Simulation summary

The recoil ejection of OH from the surface of rearranged form of amorphous SiO2 with OH (kick along the outward normal to the group OH as a whole, which has 1 O-Si bond to the surface and whose O lies 0.31 Å below the highest atom, 1.45 nm² cell at 0 K, one trajectory after a recoil of 7.304 eV) was studied in r2SCAN molecular dynamics (remark: a learned potential made the glass), where its force pulling the OH back (at 6.19 fs) equals 4.80 eV/Å, its force pulling the OH back (at 13.68 fs) equals 3.95 eV/Å, its force pulling the OH back (at 22.63 fs) equals 2.29 eV/Å, its force pulling the OH back (at 36.13 fs) equals 0.95 eV/Å and its force pulling the OH back (at 54.13 fs) equals 0.40 eV/Å.